With HSE06 on r²SCAN geometries, we obtain for an O atom (bonded to 1 In and 2 Ga; 3.59 Å from the defect) at interstitial H (charge -1; as a hydroxyl; nearest metals Zn at 2.3 Å, Ga at 2.3 Å, In at 2.5 Å, Ga at 2.8 Å and In at 2.8 Å) in a-InGaZnO4 (cooling rate 3 K/ps) (remark: such values missed their lab check; a learned potential made the glass; it may ionize in a larger cell; metals trap two of the electrons, and in HSE06 such forms are almost never as stable as charge +1) a quadrupole coupling C_Q of ¹⁷O of 6.42 MHz.
Calculations on an O atom (bonded to 1 In and 2 Ga; 1.78 Å from the defect) at interstitial H (charge +1; as a hydroxyl; nearest metals In at 2.6 Å, In at 2.7 Å, Ga at 2.8 Å, In at 2.8 Å and Ga at 2.9 Å) in amorphous oxide of In and Ga in the atomic ratio 1:1 with HSE06 on r²SCAN geometries (remark: such values missed their lab check; a learned potential made the glass) yield a quadrupole coupling C_Q of ¹⁷O of 4.38 MHz.
Calculations on an O atom (bonded to 3 In; 2.92 Å from the defect) at an O vacancy holding one H (charge +1; as H on metal; the missing O was bonded to 3 In; nearest metals In at 1.6 Å, In at 2.2 Å, In at 2.4 Å, In at 3.1 Å and In at 3.8 Å) in amorphous In2O3 with HSE06 on r²SCAN geometries (remark: such values missed their lab check; a learned potential made the glass; includes a lasting rearrangement of the glass) yield a quadrupole coupling C_Q of ¹⁷O of 4.52 MHz.